First-principles data

Nickel replacing hafnium in zircon-type hafnium silicate was studied in r²SCAN, where its nearest-neighbour Ni–O distance, charge state -3 equals 2.14 Å and its off-center distance of the Ni dopant, charge state -3 equals 0.02 Å.